6H-ZnS(21-30) surface, outermost layer a half-occupied layer of ZnS, subsurface ZnS by DFT (r2SCAN) → outer atoms move out from slab middle (Zn) -0.52 Å, outer atoms move out from slab middle (S) 0.09 Å
Ag2TeS3(010) surface [Cmc2_1, No. 36], outermost layer Ag2S2, subsurface S by r2SCAN+rVV10 → outer atoms move out from slab middle (Ag) -0.97 Å, outer atoms move out from slab middle (S) 0.01 Å
Ho2SrS4(001) surface [Pnma, No. 62], outermost layer S, subsurface S and Sr by DFT (r2SCAN) → outer atoms move out from slab middle (S) -0.06 Å
Ca5Ag2Ga [I4/mcm], (001) surface, ending in half a plane of Ga over 2 Ca by DFT (r2SCAN) → outer atoms move out from slab middle (Ga) -0.75 Å